According to HSE06 ΔSCF on r²SCAN+rVV10 geometries, an N atom (in C4H12N2Si; bonded to 2 C and Si) of the adsorbed product of the step O-SiH(NMe2)2* + H → O-Si(NMe2)2* + H2 (earlier: SiH(NMe2)3 binds at O-H and loses NMe2 as HNMe2) on α-cristobalite SiO2(101) with 4.9 single silanols per nm² (coverage 0.61 per nm²) (remark: its lab check passed, but had no case like this; the product may have lower forms) has a BE(N 1s) relative to E_vac of the surface prior to adsorption (single-line experimental calibration) of 404.16 eV.
At the ωB97M-V//ωB97X-D3(BJ) level, the gas-phase ion-pair formation e⁻ + Zn(EtCp) → Zn⁺ + EtCp⁻ + e⁻ (remark: not checked against measurements) shows a thermochemical threshold at 0 K of 8.32 eV.
According to LAK on r²SCAN geometries, an O atom (bonded to 2 In and 1 Ga; 3.33 Å from the defect) at an O vacancy (charge 0; the missing O was bonded to 2 In and 1 Ga; nearest metals Ga at 1.7 Å, In at 1.9 Å, In at 2.0 Å, Ga at 3.7 Å and In at 3.7 Å) in amorphous In-Ga mixed oxide with a molar In-to-Ga ratio of 1:1 (remark: such values missed their lab check; a learned potential made the glass; the structure isn't a minimum in HSE06) has a nuclear quadrupole coupling constant C_Q of ¹⁷O of 3.52 MHz.
At the HSE06 on r²SCAN geometries level, an O atom (bonded to 1 In, 1 Ga and 2 Zn at 1.84 to 2.27 Å) in amorphous In-Ga-Zn oxide (In:Ga:Zn = 2:2:1) (defect-free, quenched sample 4) (remark: such values missed their lab check; a learned potential made the glass) shows a nuclear quadrupole coupling constant C_Q of ¹⁷O of 2.20 MHz.